DFT results

crystal & symmetry & system & functional & remark & result \\
\hline
RbAlS2 & C2/c & - & r2SCAN meta-GGA & - & threshold energy for strong absorption (10 per micrometer) 5.050 eV; reflectivity at 589 nm 10.74 %; refractive index at 589 nm 1.975; k (589 nm) 0.000; refractive index at 193 nm 2.732; k (193 nm) 1.050 \\
LuYAsSb & R3m & - & MACE-MPA-0 (machine-learned potential) & - & stiffness matrix element C44 56.75 GPa; polycrystalline Poisson's ratio ν (Hill average) 0.246; polycrystalline longitudinal sound velocity 4.159 km s⁻¹; polycrystalline shear wave velocity 2.415 km s⁻¹; elastic Debye temperature θD 267.7 K \\
double perovskite Ba2MnWO6 & Fm-3m & - & WC & not the ground state & magnetization M 0.50 μB per atom \\
C6FI2N3O6 & C2 & - & HSE06+D3(BJ) & - & calculated Eg (direct) 2.870 eV \\
C6H11NO5 & P1 & under uniaxial strain of +0.5% in the [010] direction & r²SCAN+D3(BJ) & - & maximum distance from N to its first-shell neighbors 1.052 angstrom; strain averaged over the two transverse directions -0.148 % \\
HfMn2Ni9 & P4/mmm & - & PET-OMat-S (machine-learned potential) & - & bulk modulus 173 GPa \\
C10H7F2N3O & P-1 & at 1 GPa & HSE06+D3 & - & maximum distance from N to its first-shell neighbors 1.433 angstrom; (V − V0)/V0 -6.180 % \\
Fe5Co2Pd & I-4m2 & - & r2SCAN meta-GGA & doubtful: the cells may differ in a second way, such as a distortion that only some of them made, so their differences needn't come from the stated change & density of states N(E) averaged over approximately EF ± 0.2 eV 0.677 states/eV per atom; spin polarisation of the electronic states near the Fermi level -64.47 %; largest atomic spin magnetic moment 2.945 Bohr magnetons \\
sodium chloride (NaCl) & R3m & - & r2SCAN meta-GGA & - & orientationally averaged effective hole mass (harmonic average) 2.262 mₑ \\
carbonyl sulfide (COS) & R3m & - & HSEsol & - & calculated Eg (direct) 6.321 eV \\
Lu2Co3NiSi4 & Ibam & Ibam order with 50% unlike pairs & HSE06 hybrid DFT & doubtful: it includes the strain energy of another functional's geometry & total-energy difference E − E(ordered C222) -0.829 meV atom⁻¹ \\
WMoS3Se & - & ultrathin sheet, uniaxial strain of -1% in the sheet plane, transverse to the shortest primitive vector & GFN1-xTB (tight binding) & - & softest optical mode frequency at q = 0 (negative if unstable) 105.0 cm-1 \\
In2GaBNP3 & P1 & +1% isotropic strain within the (010) plane & SevenNet-0+D3(BJ) (machine-learned potential) & - & atomic volume 17.6 Å^3/atom \\
BaHgIn & C2/m & - & PET-OMat-S (machine-learned potential) & - & softest optical mode frequency at q = 0 (negative if unstable) 39.88 cm-1 \\
Pd5Sn & C2/m & - & MACE-MPA-0 (machine-learned potential) & - & softest optical mode frequency at q = 0 (negative if unstable) 71.13 cm-1 \\
SrIn2CdCl6 & R3 & - & PET-OMAD-S (machine-learned potential) & - & bulk modulus 22 GPa \\